DFT-PBE gives monoclinic Ga5N2P2As in Cm a mean distance from the Ga site to its first shell of neighbours of 2.161 Å.
DFT (r2SCAN) predicts that monoclinic YScGa2N4 in Cm has a mean distance from the Ga site to its first shell of neighbours of 2.195 Å.
DFT-PBE predicts that Ga4NPAs2 in Cm (remark: doubtful: the result may have an error that comes from the set-up or the analysis) has a mean distance from the Ga site to its first shell of neighbours of 2.297 Å.
DFT-PBE gives monoclinic WCrGa8 in C2/m a mean distance from the Ga site to its first shell of neighbours of 2.734 Å.